First-principles data

Crystal & Case & Functional & Remark & Result \\
\hline
N$_2$H$_4$* → 2 NH$_2$* on O-precovered Mo(110) (10.7 O/nm²) & lateral cell area: 1.12 nm² & harmonic transition-state theory on r²SCAN+rVV10//rev-vdW-DF2 & the same calculation in rev-vdW-DF2 missed its lab check on clean surfaces' barriers; the layer has a lower arrangement that the search missed & log10 of the rate constant of the forward reaction in s⁻¹ at 200 °C 3.4; log10 of the rate constant of the forward reaction in s⁻¹ at 300 °C 5.2; log10 of the rate constant of the forward reaction in s⁻¹ at 400 °C 6.4; log10 of the reverse reaction rate per site in s⁻¹ at unit coverages and 300 °C -17.2 \\
surface reaction CHNH$_2$* → CNH$_2$* + H* on the Si-terminated PtSi(011) surface (axes b < a < c) & - & harmonic transition-state theory on rev-vdW-DF2 & this method missed its lab check on barriers & log10 of the rate constant of the forward reaction in s⁻¹ at 200 °C -3.3; log10 of the rate constant of the forward reaction in s⁻¹ at 300 °C -0.5; log10 of the rate constant of the forward reaction in s⁻¹ at 400 °C 1.5 \\
reaction RuCp2* → Ru(Cp)* + (Cp)* on Al-terminated RuAl(100) & - & harmonic transition-state theory on optB88-vdW//rev-vdW-DF2 & the same calculation in rev-vdW-DF2 missed its lab check on barriers; the saddle is mainly another motion than the bond's breaking & log10 of the rate constant of the forward reaction in s⁻¹ at 200 °C -4.1; log10 of the rate constant of the forward reaction in s⁻¹ at 300 °C -1.4; log10 of the rate constant of the forward reaction in s⁻¹ at 400 °C 0.6; log10 of the reverse reaction rate per site in s⁻¹ at unit coverages and 300 °C -19.9; log10 of the reaction probability per gas-surface collision at 300 °C -12.0 \\
reaction SiH4* → SiH3* + H* on Ni-terminated δ-Ni2Si(100) (axes b < a < c) precovered with 1.9 (EtCp) per nm² & lateral cell area: 1.57 nm² & harmonic transition-state theory on rev-vdW-DF2 & this method missed its lab check on clean surfaces' barriers; it may split as it lands & log10 of the rate constant of the forward reaction in s⁻¹ at 200 °C 11.4; log10 of the rate constant of the forward reaction in s⁻¹ at 300 °C 11.8; log10 of the rate constant of the forward reaction in s⁻¹ at 400 °C 12.1 \\
Al(CH$_3$)Br* dissociation to Al(CH$_3$)* + Br* on the (110) face of the γ phase of TiAl, Al-terminated & - & harmonic transition-state theory on RPBE//rev-vdW-DF2 & - & log10 of the rate constant of the forward reaction in s⁻¹ at 200 °C 11.4; log10 of the rate constant of the forward reaction in s⁻¹ at 300 °C 11.6; log10 of the rate constant of the forward reaction in s⁻¹ at 400 °C 11.7; log10 of the reverse reaction rate per site in s⁻¹ at unit coverages and 300 °C 11.5 \\
SiBr$_2$Cl* dissociation to SiBr$_2$* + Cl* over Si-terminated TiSi(210) (lattice constants b < c < a) & - & harmonic transition-state theory on RPBE//rev-vdW-DF2 & - & log10 of the rate constant of the forward reaction in s⁻¹ at 200 °C 10.7; log10 of the rate constant of the forward reaction in s⁻¹ at 300 °C 11.0; log10 of the rate constant of the forward reaction in s⁻¹ at 400 °C 11.3; log10 of the reverse reaction rate per site in s⁻¹ at unit coverages and 300 °C 9.9 \\
the reaction AlH(CH3)2Br* → AlH(CH3)Br* + CH3* on Al-terminated Al3Ta(110) & - & harmonic transition-state theory on optB88-vdW//rev-vdW-DF2 & the same calculation in rev-vdW-DF2 missed its lab check on barriers; the barrier may be too low, as DFT didn't follow the whole path & log10 of the rate constant of the forward reaction in s⁻¹ at 200 °C 4.2; log10 of the rate constant of the forward reaction in s⁻¹ at 300 °C 5.4; log10 of the rate constant of the forward reaction in s⁻¹ at 400 °C 6.3; log10 of the reverse reaction rate per site in s⁻¹ at unit coverages and 300 °C 3.0 \\
reaction SiCl2I* → SiClI* + Cl* on Si-terminated ZrSi2(021) (axes c < a < b) & - & harmonic transition-state theory on rev-vdW-DF2 & this method missed its lab check on barriers; the barrier may be too low, as DFT didn't follow the whole path & log10 of the rate constant of the forward reaction in s⁻¹ at 200 °C 9.7; log10 of the rate constant of the forward reaction in s⁻¹ at 300 °C 10.1; log10 of the rate constant of the forward reaction in s⁻¹ at 400 °C 10.5; log10 of the reverse reaction rate per site in s⁻¹ at unit coverages and 300 °C 3.7 \\
dissociation of adsorbed MoCl into adsorbed Mo and Cl on the Si-terminated (112) surface of tetragonal MoSi$_2$ at an initial oxygen coverage of 12.1 atoms/nm² & lateral cell area: 1.24 nm² & harmonic transition-state theory on optB88-vdW//rev-vdW-DF2 & the same calculation in rev-vdW-DF2 missed its lab check on clean surfaces' barriers; the surface itself rearranges; the layer rearranges into a higher form than its reference, and a lower one may exist; an adsorbed atom has sunk below the surface; the layer has a lower arrangement that the search missed; the saddle has no imaginary mode on a rigid slab; may include a further rebuilding of the surface & log10 of the rate constant of the forward reaction in s⁻¹ at 200 °C 11.6; log10 of the rate constant of the forward reaction in s⁻¹ at 300 °C 11.8; log10 of the rate constant of the forward reaction in s⁻¹ at 400 °C 11.9; log10 of the reverse reaction rate per site in s⁻¹ at unit coverages and 300 °C 6.0 \\
Ni(CH$_3$)Cl* dissociation into NiCl* and CH$_3$* on the Al/Ni-terminated NiAl(110) surface & - & harmonic transition-state theory on RPBE//rev-vdW-DF2 & - & log10 of the rate constant of the forward reaction in s⁻¹ at 200 °C 5.8; log10 of the rate constant of the forward reaction in s⁻¹ at 300 °C 7.0; log10 of the rate constant of the forward reaction in s⁻¹ at 400 °C 7.8; log10 of the reverse reaction rate per site in s⁻¹ at unit coverages and 300 °C 11.4 \\
CHCC(C)CC* dissociation into CCCC* and CHC* on Ru(10$\bar{1}$1) & - & harmonic transition-state theory on rev-vdW-DF2 & this method missed its lab check on barriers & log10 of the rate constant of the forward reaction in s⁻¹ at 200 °C 3.4; log10 of the rate constant of the forward reaction in s⁻¹ at 300 °C 5.1; log10 of the rate constant of the forward reaction in s⁻¹ at 400 °C 6.4; log10 of the reverse reaction rate per site in s⁻¹ at unit coverages and 300 °C 1.0 \\
HCl_ads + O_ads -> OH_ads + Cl_ads on CoSi(100) (mixed Co/Si-terminated) & - & harmonic transition-state theory on optB88-vdW//rev-vdW-DF2 & the same calculation in rev-vdW-DF2 missed its lab check on barriers; no saddle, as the path falls straight to the products & log10 of the forward rate constant in site⁻¹ s⁻¹ at 200 °C and unit coverages 10.7; log10 of the forward rate constant in site⁻¹ s⁻¹ at 300 °C and unit coverages 10.9; log10 of the forward rate constant in site⁻¹ s⁻¹ at 400 °C and unit coverages 11.1; log10 of the reverse reaction rate per site in s⁻¹ at unit coverages and 300 °C 3.0 \\
CH$_3$CHCHC* → CH$_2$CHCHC* + H* on Ru/Si-terminated RuSi(110) with the CsCl structure & - & harmonic transition-state theory on RPBE//rev-vdW-DF2 & - & log10 of the rate constant of the forward reaction in s⁻¹ at 200 °C 3.7; log10 of the rate constant of the forward reaction in s⁻¹ at 300 °C 5.3; log10 of the rate constant of the forward reaction in s⁻¹ at 400 °C 6.5; log10 of the reverse reaction rate per site in s⁻¹ at unit coverages and 300 °C 10.4 \\
CH$_3$C(O)$_2$CHC(CH$_3$)O* dissociation to acac* and O* on Rh(211) & acac: acetylacetonate & harmonic transition-state theory on r²SCAN+rVV10//rev-vdW-DF2 & the same calculation in rev-vdW-DF2 missed its lab check on barriers; the slab's lower magnetic state isn't used & log10 of the rate constant of the forward reaction in s⁻¹ at 200 °C 7.4; log10 of the rate constant of the forward reaction in s⁻¹ at 300 °C 8.4; log10 of the rate constant of the forward reaction in s⁻¹ at 400 °C 9.1; log10 of the reverse reaction rate per site in s⁻¹ at unit coverages and 300 °C 0.9 \\
the reaction Si3H8* → SiH3SiHSiH3* + H* on Si-terminated Mo3Si(110) & - & harmonic transition-state theory on rev-vdW-DF2 & this method missed its lab check on barriers; it probably has a faster way to split & log10 of the rate constant of the forward reaction in s⁻¹ at 200 °C 9.0; log10 of the rate constant of the forward reaction in s⁻¹ at 300 °C 9.8; log10 of the rate constant of the forward reaction in s⁻¹ at 400 °C 10.3; log10 of the reaction probability per gas-surface collision at 300 °C 0.0 \\
W–F bond cleavage in adsorbed WF on W(110), leaving W* and F* & - & harmonic transition-state theory on optB88-vdW//rev-vdW-DF2 & the same calculation in rev-vdW-DF2 missed its lab check on barriers & log10 of the rate constant of the forward reaction in s⁻¹ at 200 °C 2.6; log10 of the rate constant of the forward reaction in s⁻¹ at 300 °C 4.4; log10 of the rate constant of the forward reaction in s⁻¹ at 400 °C 5.6; log10 of the reverse reaction rate per site in s⁻¹ at unit coverages and 300 °C 9.9 \\